Computed values

At the revPBE0 level, trigonal Hf1 S4 Se4 Sn3 (space group P3m1, no. 156) shows a theoretical maximum gap around the Fermi energy of 2.153 eV and a theoretical HOMO-LUMO energy gap ΔEHL of 2.153 eV.
According to GW (G0W0 from r²SCAN), a neutral phosphorus antisite on the gallium site (next to 4 P) in orthorhombic As1 Ga6 P4 Sb1 (space group C222, no. 21) (48-atom simulation cell) has a theoretical maximum gap around the Fermi energy of 0.579 eV and a theoretical HOMO-LUMO energy gap ΔEHL of 0.579 eV.
At the GW (G0W0 from r²SCAN) level, bromine replacing chlorine in rhombohedral Cl1 F6 K1 (space group R-3, no. 148) (substitution level 1/4) shows a theoretical maximum gap around the Fermi energy of 6.425 eV and a theoretical HOMO-LUMO energy gap ΔEHL of 6.425 eV.
According to DD-RSH-CAM, a neutral potassium vacancy in cubic K2 N6 Ni1 O12 Sr1 (space group Fm-3, no. 202) (44-atom simulation cell) has a theoretical maximum gap around the Fermi energy of 4.581 eV, a total magnetic moment per cell of 3 μ_B and a maximum site-projected spin moment of 1.695 μ_B.
According to r²SCAN+D4, a neutral silver antisite on the phosphorus site in monoclinic Ag1 Cd3 P1 S6 (space group Cc, no. 9) (44-atom simulation cell) has a theoretical maximum gap around the Fermi energy of 1.567 eV and a theoretical HOMO-LUMO energy gap ΔEHL of 0.275 eV.
According to DD-PBE0, molybdenum replacing gallium (site 1 of 2) in beta-Ga2Se3 (space group Cc, no. 9) (substitution level 1/12) has a theoretical maximum gap around the Fermi energy of 1.081 eV, a theoretical HOMO-LUMO energy gap ΔEHL of 1.081 eV, a total magnetic moment per cell of 1 μ_B and a maximum site-projected spin moment of 0.776 μ_B. In the lab, undoped Ga2Se3 (β, Cc) shows a band gap of 2.04 eV (77 K, indirect, electroabsorption).
At the DFT-HSE06 level, tetragonal ordered Ga0.25Al0.75Sb (space group I-42m, no. 121) shows a theoretical maximum gap around the Fermi energy of 1.388 eV and a theoretical HOMO-LUMO energy gap ΔEHL of 1.388 eV.
At the DFT-HSE06 level, a neutral O vacancy (next to 1 Cu, 2 Ga and 1 Sn) in CuSn2GaO4 (space group C2/m) (32-atom cell) shows a theoretical maximum gap around the Fermi energy of 1.178 eV and a theoretical HOMO-LUMO energy gap ΔEHL of 1.178 eV.
At the DD-PBE0 level, a neutral Cl-on-N antisite in RbNiC2N2Cl (space group I4/mmm) (28-atom cell) (remark: doubtful) shows a theoretical maximum gap around the Fermi energy of 1.766 eV and a theoretical HOMO-LUMO energy gap ΔEHL of 1.766 eV.
According to DFT (LDA), rhombohedral Ba2 O6 Sr1 Te1 (space group R-3, no. 148) has a theoretical maximum gap around the Fermi energy of 3.409 eV and a theoretical HOMO-LUMO energy gap ΔEHL of 3.409 eV.
At the DFT-PBEsol level, titanium replacing tantalum in monoclinic Gd1 O4 Ta1 (space group P2/c, no. 13) (x_Ti = 12.5%) shows a theoretical maximum gap around the Fermi energy of 3.344 eV and a theoretical HOMO-LUMO energy gap ΔEHL of 0.000 eV.
At the DFT-HSE06 level, tetragonal ordered Sn0.0625Ge0.125Si0.8125 (space group P-42m, no. 111) shows a theoretical maximum gap around the Fermi energy of 0.928 eV and a theoretical HOMO-LUMO energy gap ΔEHL of 0.928 eV.